First-principles data

- Hf$_3$NbV$_8$ [Cm], neutral vanadium vacancy ($\mathrm{Vac_{V}}$) (site 2 of 4), 36-atom supercell, elemental reference states: HSE06 (remark: doubtful: it includes the strain energy of another functional's geometry) defect formation energy 1.35 eV
- CaPtAuAl$_2$(100) slab [P4/nmm], 8.6 Å slab: r2SCAN work function 3.89 eV
- ordered IrIn$_{0.2}$Ga$_{0.8}$(110) slab [P4/mmm], 6.3 Å slab: HSE06 theoretical band gap 0.00 eV
- Rb$_3$Na$_2$AuSb$_2$(11$\bar{2}$0) slab [R$\bar{3}$m], 11.5 Å slab: r2SCAN electron affinity 1.92 eV
- FeB4 [P63/mmc], Ga substituting for B (7-fold site), 1 in 32: PBEsol density of states within about 0.4 eV of the Fermi level 0.348 states/eV per atom, spin polarisation near the Fermi level -1.53 %
- TlGe$_3$SbTe$_5$ [Cm], neutral antisite Sb on the Te sublattice (SbTe) (site 1 of 5), 30-atom supercell, elemental reference states: r2SCAN defect formation energy 0.81 eV
- YTiSi$_2$O$_7$ [C2], H-for-O substitution (HO) (site 2 of 4), 4.76% H-doped: GW (G₀W₀@r²SCAN) theoretical widest gap near the Fermi level 3.563 eV, theoretical gap between filled and empty levels 1.913 eV
- Al4PAsSb2 [Cm]: MACE-MPA-0 (machine-learned potential) bulk modulus 66 GPa
- Cu2CdGeSTe3 [Cm]: HSE06 (remark: doubtful) theoretical widest gap near the Fermi level 0.843 eV
- B2 TiRu [Pm-3m], Hf substituting for Ru, 1 in 16: PBEsol density of states within about 0.4 eV of the Fermi level 0.478 states/eV per atom
- SrRh$_2$Sn$_2$ [P4/nmm]: PET-OMAD-S (machine-learned potential) elastic constant C44 28.63 GPa, Poisson's ratio (Hill average) 0.364, longitudinal speed of sound in a polycrystal 4.119 km/s, transverse speed of sound in a polycrystal 1.905 km/s, elastic Debye temperature 229.5 K
- SrCaRuH6 [F-43m]: rMS-RPBEl energy of mixing from Sr2RuH6 and Ca2RuH6 in the Fm-3m structure 10.10 meV/atom